DFT results

Formula	Symmetry	System	Functional	Remark	Result
trigonal Sr$_{3}$ZrNb$_{2}$O$_{9}$	P$\bar{3}$m1, No. 164	-	GGA-PBE	doubtful: the cell and its end members may not have kept one structure	energy of mixing from SrNbO3 and SrZrO3 in the Pm-3m structure 10.05 meV/atom
rhombohedral molybdenum disulfide	-	2D form, layer number N = 1	LDA	-	theoretical band gap 1.9 eV
tetragonal Ba$_{2}$TiMnO$_{6}$	P4/mmm, No. 123	-	GGA-PBE	not the ground state; doubtful	density of states within about 0.4 eV of the Fermi level 0.090 states/eV per atom; spin polarisation near the Fermi level 72.64 %
monoclinic TaNbP$_{2}$	Cm, No. 8	-	GGA-PBE	-	density of states within about 0.4 eV of the Fermi level 0.221 states/eV per atom
tetragonal TiNbO$_{4}$	I$\bar{4}$m2, No. 119	-	revPBE	-	net moment 0.1 μB per atom
LuTaO4	P2/c	-	GGA-PBE	-	theoretical band gap 4.3 eV
Sn4SeS3	Pm-3m	-	GGA-PBEsol	-	density 5.554 g/cm³; mean distance to the nearest neighbour 2.896 Å; lattice constant a 5.792 Å; mean distance from Se to its 6 nearest neighbours 2.896 Å; mean distance from S to its 6 nearest neighbours 2.896 Å
orthorhombic Ca$_{2}$PtZn	Amm2, No. 38	-	GGA-PBE	-	density of states within about 0.2 eV of the Fermi level 0.566 states/eV per atom; mean Fermi velocity 4.859 10⁵ m/s
monoclinic HZO(0 1 0)	Pc, No. 7	d$_{slab}$ = 5.0 Å	LDA	-	electron affinity 4.1 eV
tetragonal Fe$_{3}$Co$_{2}$Pt(1 1 0)	P4/mmm, No. 123	d$_{slab}$ = 7.8 Å	GGA-PBE	-	theoretical band gap 0.0 eV
RuB2-type osmium diboride(1 0 0)	-	d$_{slab}$ = 5.7 Å	GGA-PBEsol	-	mean distance to the nearest neighbour 1.864 Å; distance between the film's outermost nuclei 4.176 Å; shortest distance between two atoms 1.703 Å
monoclinic Ni$_{3}$Ga$_{4}$	C2/m, No. 12	-	GGA-PBE	-	energy of formation -0.3 eV per atom
rhombohedral ZrNbC$_{2}$	R$\bar{3}$m, No. 166	neutral carbon vacancy defect, 28-atom supercell, referenced to the pure elements	PET-OMat-S (machine-learned potential)	-	defect formation energy 0.6 eV
tetragonal MgTe$_{3}$(1 0 0)	P$\bar{4}$2$_{1}$m, No. 113	d$_{slab}$ = 3.9 Å	HSE	-	ionization potential 5.4 eV
In2GaP3	P3m1	(11-20) surface, 4.1 Å film	r²SCAN	-	theoretical smallest direct gap 2.342 eV
orthorhombic In$_{3}$PSb$_{2}$	Imm2, No. 44	-	GGA-PBEsol	-	shear modulus (Hill average) 24.10 GPa; Young's modulus (Hill average) 62.34 GPa; Poisson's ratio (Hill average) 0.293; Vickers hardness (empirical estimate) 3.639 GPa; longitudinal speed of sound in a polycrystal 3.861 km/s; transverse speed of sound in a polycrystal 2.087 km/s
monoclinic CdHgZnS$_{3}$	Cm, No. 8	-	GGA-PBE	-	theoretical band gap 0.6 eV
trigonal TaWMoN$_{3}$	P3m1, No. 156	neutral tantalum vacancy defect, 24-atom supercell, referenced to the pure elements	GGA-PBEsol	doubtful: it includes the strain energy of another functional's geometry	defect formation energy 1.3 eV
Sn3Ge7	Cm	-	SevenNet-l3i5 (machine-learned potential)	-	energy of formation 0.0 eV per atom
monoclinic Ge₃SSeTe(010)	Cm, monoclinic	slab thickness = 5.9 Å	HSE06@PBE	-	theoretical band gap 0.9 eV
tetragonal CsLiTeO$_{4}$(1 0 0)	I$\bar{4}$, No. 82	d$_{slab}$ = 9.1 Å	GGA-PBE	-	ionization potential 6.8 eV
hexagonal ZnAg$_{3}$	P6$_{3}$/mmc, No. 194	-	r²SCAN	-	lattice constant a 5.723 Å; lattice constant c 4.650 Å
Li4Mg2AuGa	R3m	(11-20) surface, 9.2 Å film	WC	doubtful: it includes the strain energy of another functional's geometry	surface energy 0.9 J/m²
AuNiSn	-	thin film exposing the (001) face, roughly 12 Å in thickness, outermost Sn sites occupied by Pb	GGA-PBEsol	-	mean distance to the nearest neighbour 2.665 Å; height between the outermost atoms 10.65 Å; distance from a replaced site to the nearest atom of the rest of the film 2.915 Å